We ran r2SCAN+rVV10//rev-vdW-DF2 on the splitting of surface-bound NH₂NH into surface-bound NH₂N and one hydrogen adatom on the (001) face of beta-Mo₂N terminated by molybdenum and nitrogen (remark: not checked against measurements) and found that its reaction energy at infinite separation of the adsorbed species is -0.05 eV.
We ran RPBE//rev-vdW-DF2 on the elementary step IrCl(CO)₂* + * → Ir(CO)₂* + Cl* on Ir(111) (remark: this method puts whole depositions too far uphill) and found that its reaction energy at infinite separation of the adsorbed species is 0.03 eV.
We ran rev-vdW-DF2//r2SCAN+rVV10 on the reaction C2H3O2* + H2 → AcOH + H* at a full inhibitor layer of acetic acid (bound by AcOH + OH* → C2H3O2* + H2O; 5.6 per nm²) on Cu₂O(100) with 5.6 bridging OH/nm² (model of native copper oxide) (A = 1.43 nm² per cell) (remark: r2SCAN+rVV10 missed its lab check on layers' densities and losses; the reference surface relaxed to a lower form) and found that its E(separated products) − E(separated reactants) is 0.42 eV.
We ran optB88-vdW//r2SCAN+rVV10 on the reaction Ru(tmm)(CO)3 → Ru(tmm)(CO)2* + CO* (Ru(tmm)(CO)3 = tricarbonyl(trimethylenemethane)ruthenium) at a full inhibitor layer of acetylacetone (enol) (bound by Hacac → C5H7O2* + ½ H2; 3.3 per nm²) on clean Mo(110) (A = 1.54 nm² per cell) (remark: not checked against measurements) and found that its reaction energy to the adsorbed products, relative to the separated reactants is 0.32 eV.
When the reaction HfCl4 → HfCl3* + Cl* at a full inhibitor layer of bis(dimethylamino)dimethylsilane (bound by SiMe2(NMe2)2 → SiC4H12N* + C2H6N*; 1.3 per nm²), less one molecule per cell, on bare C54 TiSi₂(001) surface (A = 1.57 nm² per cell) is calculated with r2SCAN+rVV10 (remark: not checked against measurements; the slab has a lower form), the reaction energy to the adsorbed products, relative to the separated reactants is -3.69 eV.
When the reaction Ni(dmap)* → Ni(CH3N(CH3)CH2C(CH3)O)* + H* on Ni/Si-terminated NiSi(010) (axes b < a < c) (dmap: 1-dimethylamino-2-propoxide) is calculated with rev-vdW-DF2 (remark: this method puts whole depositions too far uphill), the reaction energy at infinite separation of the adsorbed species is 0.17 eV.
When the conversion of adsorbed CCHCHC(CH)CHC and adsorbed oxygen into adsorbed CCHCHC(C)CHC and adsorbed OH on Rh(111) is calculated with RPBE//rev-vdW-DF2 (remark: not checked against measurements), the reaction energy at infinite separation of the adsorbed species is 0.01 eV.
When the reaction Ru(tmm)(CO)3 → Ru(tmm)(CO)2* + CO* (Ru(tmm)(CO)3 = tricarbonyl(trimethylenemethane)ruthenium) at a full inhibitor layer of aniline (bound by aniline → aniline*; 1.8 per nm²) on clean Pt(111) (A = 1.67 nm² per cell) is calculated with rev-vdW-DF2//r2SCAN+rVV10 (remark: not checked against measurements; the inhibitors move aside, over an unknown barrier), the reaction energy to the adsorbed products, relative to the separated reactants is -1.94 eV.